DFT results

## SrB5C2N3 in Cmcm
DFT (r2SCAN) results
formation energy: -0.89 eV atom⁻¹

## F$_{3}$GaIn$_{5}$O$_{9}$Tl in P1, #1
hybrid DFT (HSE06) results
calculated energy band gap: 2.56 eV